Computed values

When BiMoO3 in P21/c is calculated with r2SCAN+rVV10, the volume is 14.8 Å³ per atom.
When Pr2Cd3Sb4 in P-3m1 is calculated with r2SCAN+rVV10, the volume is 30.8 Å³ per atom.
When CrRu2Rh2 in Cmcm is calculated with r2SCAN, the shear modulus is 153 GPa and the Young's modulus is 381 GPa.
We ran r2SCAN on CaCu3Ge2V2O12 in Pn-3 and found that its density is 5.83 g/cm³, its energy above competing phases is 62 meV/atom and its cohesive energy is 5.16 eV/atom.
When Sr2Nb2O5 in I4/mmm is calculated with r2SCAN, the net moment is 0.00 μB per atom.
When Fe3V2O8 in Cmce is calculated with r2SCAN+U (remark: the magnetic order is undecided), the net moment is 0.92 μB per atom.
We ran r2SCAN on NaAgCuAuS2 in Pbcm and found that its computed least direct gap is 0.49 eV.
We ran r2SCAN on RbNiMoO4F in C2/c and found that its energy of formation is -2.11 eV per atom.
We ran r2SCAN on the (1 0 1) CdZn2S3 surface in Cc and found that its surface energy is 0.51 J/m².
When IrO(NO3)2 in P41 is calculated with r2SCAN+rVV10, the computed band gap is 0.55 eV.
We ran derived from the RPA on the volume (on r2SCAN's orbitals) on BaZnO2 in P3121 and found that its density by the RPA is 5.78 g/cm³.
We ran r2SCAN on the (0001) surface plane of lithium scandate (LiScO2) in R-3m and found that its surface energy is 0.87 J/m².
We ran r2SCAN+rVV10 on MgPdInSb3 in Imm2 and found that its energy of formation is -0.20 eV per atom.
We ran PBEsol on the (10-10) surface of Ti2BS in P63/mmc and found that its surface energy is 1.91 J/m².
When Na3FeSc2Ir2O9 in P-6m2 is calculated with r2SCAN, the net moment is 0.00 μB per atom.
We ran r2SCAN+rVV10 on Li5AsO in P21/m and found that its net moment is 0.00 μB per atom.
When Na4Ni5O10 in P-1 is calculated with HSE06, the computed band gap is 2.11 eV.
When MgV3Si2O8 in Cmcm is calculated with r2SCAN+U, the bulk modulus is 199 GPa.
When In3C2F in P1 is calculated with r2SCAN, the density is 5.59 g/cm³, the cohesive energy is 4.49 eV/atom and the states at Fermi level is 0.17 per eV per atom.
When BaTe in Cmcm is calculated with r2SCAN+rVV10, the net moment is 0.00 μB per atom.
When NaRuO(PO4) in C2/c is calculated with r2SCAN, the largest atomic moment is 0.74 μB, the magnetisation is 0.00 T and the lead of parallel spins over the best other order is -154.1 meV per magnetic atom.
We ran r2SCAN+rVV10 on BaAuP in P63/mmc and found that its density is 7.98 g/cm³, its energy above competing phases is -76 meV/atom, its cohesive energy is 4.23 eV/atom and its states at Fermi level is 0.08 per eV per atom.
When Zn2ScAlSe5 in R3m is calculated with optB86b-vdW, the volume is 23.7 Å³ per atom.
We ran r2SCAN on PdHf2O5 in P21/c and found that its volume is 11.9 Å³ per atom.